formula & symmetry & method & result \\
\hline
TaNbNi4Ir2 & Amm2 & DFT-r2SCAN & ħω_p 2.18 eV; Fermi velocity vF (rms) 2.74 ×10⁵ m/s; figure of merit ρ0λ 34.7 ×10⁻¹⁶ Ω m²; minimum plasma energy ħω_p 1.59 eV; ħω_p (max) 2.51 eV; product of resistivity and electron mean free path along the most favourable axis 27.7 ×10⁻¹⁶ Ω m² \\
Li4Sc3AlSe8 & #166 & DFT-HSE06 & theoretical Eg 1.61 eV \\
CsAgPdBr6 & #149 & r2SCAN+rVV10 & ΔEf -0.68 eV per atom \\
LiV4S8 & #12 & DFT-r2SCAN & shortest V–S distance 2.29 Å; shortest Li–S distance 2.54 Å \\
Zn2InVO6 & C2/c & r2SCAN with spin–orbit coupling & SOC-induced valence-band spin splitting 0.00 meV; k-linear spin-splitting coefficient of the valence band 0.00 eV Å; conduction band spin-splitting energy 0.00 meV; spin-splitting coefficient α for conduction electrons 0.00 eV Å \\
Sc4Ru2PdGa & #166 & DFT-r2SCAN & principal EFG component Vzz at the Ru site -1.37 ×10²¹ V/m²; η of the EFG at Ru 0.00; Ru quadrupolar coupling constant CQ (absolute value) 15.2 MHz; frequency of the uppermost Ru NQR line 4.57 MHz; principal EFG component Vzz at the Pd site -0.33 ×10²¹ V/m²; η of the EFG at Pd 0.00 \\
Ba3GeN & #12 & r2SCAN+rVV10 & band gap pressure coefficient 49.5 meV/GPa; theoretical band gap volume deformation potential -1.18 eV; theoretical rate of change of the minimum vertical gap with the natural logarithm of volume -0.45 eV; hydrostatic bulk modulus 23.8 GPa \\
Ti2Pd9Pt & P4/mmm & DFT-r2SCAN & bare Drude plasma energy 3.60 eV; minimum unscreened plasma energy over polarizations 2.23 eV; lowest plasmon frequency 8.63 eV; localised surface plasmon Q factor (−ε1/ε2) for 633 nm light 0.19; solar absorptance at zero transmittance 34 %; visible transmittance T_vis at a film thickness of 10 nm 12 % \\
Ta2V4Ga3C3 & #15 & DFT-r2SCAN & principal EFG component Vzz at the Ta site 6.90 ×10²¹ V/m²; η of the EFG at Ta 0.13; Ta quadrupolar coupling constant CQ (absolute value) 529 MHz; frequency of the uppermost Ta NQR line 113 MHz \\
SrAgGa2Si & Imm2 & DFT-r2SCAN & principal EFG component Vzz at the Si site -1.76 ×10²¹ V/m²; η of the EFG at Si 0.08 \\
RbHI & C2/m & r2SCAN+rVV10 & theoretical spin-orbit-corrected direct band-gap energy 4.49 eV \\
KHoS2 & #166 & r2SCAN+rVV10 & hole eff. mass (ab plane) 0.60 m_0; effective mass of holes in the c direction 3.7 m_0 \\